| Crystal | Space group | System | Theory | Remark | Result |
|---|---|---|---|---|---|
| a-AlN | - | one H2 molecule, solute at rest in its lowest-energy site in one amorphous cell, centred 2.04 Å from the nearest atom of the solute-free host, minimum solute–host separation r(H–N) = 2.19 Å | r²SCAN+rVV10 | a learned potential made the glass; bonds of the glass change; for the intact gas, which may also react with the glass | harmonic vibrational frequency of the guest's highest mode with the glass atoms frozen 4110 cm⁻¹; 2nd highest harmonic frequency from the guest-only partial Hessian 690 cm⁻¹; 3rd largest harmonic wavenumber of the guest species with the host immobilized 650 cm⁻¹; 4th highest harmonic vibrational wavenumber of the guest in the rigid glass 570 cm⁻¹; 5th highest harmonic vibrational wavenumber of the guest in the rigid glass 400 cm⁻¹; 6th highest harmonic vibrational wavenumber of the guest in the rigid glass 370 cm⁻¹ |
| short-circuited Rh(110)/Hf0.5Zr0.5O2(001)/Rh(110) capacitor with a polar Pca2_1 film | - | 8 cation planes thick, ordered alloy, fcc Rh strained to fit the film, abrupt single-domain model, polarization counted from cubic fluorite, polarized from bottom to top, with one O vacancy in the outermost layer at the bottom interface, one per 79 Å², neutral cell, planes counted from the interface that the polarization points away from | r²SCAN+rVV10 | not checked against measurements | N(E_F) in cation plane 7 0.0049 per eV per cation; N(E_F) in cation plane 8 0.085 per eV per cation |
| amorphous In-Ga-O with In:Ga = 3:1 | - | O atom (bonded to 4 In; to 3 In without the defect; 3.51 Å from the defect) at interstitial H (charge +1; as a hydroxyl; nearest metals In at 2.7 Å, In at 2.8 Å, In at 2.8 Å, In at 3.0 Å and In at 3.0 Å) | DFT (r2SCAN) | not checked against measurements; a learned potential made the glass; includes a lasting rearrangement of the glass; without the cell's charged background, about 0.2 eV higher per unit of positive charge; with the core hole its sign may differ | O 1s XPS binding energy shift (initial-state approximation) referenced to the mean of all O sites in the defect-free film 0.55 eV; initial-state chemical shift of the O 1s XPS binding energy from the same atom's defect-free value 0.95 eV |
| Cu | Fm-3m | B-O pair (interstitial B and interstitial O), 108-site supercell, 1.35 Å apart, sharing 3 host neighbours, B beside 6 Cu, O beside 4 Cu | RPBE on rescaled r²SCAN geometries | not checked against measurements; the lone B has another site of nearly the same energy | binding energy (positive for attraction) 0.410 eV |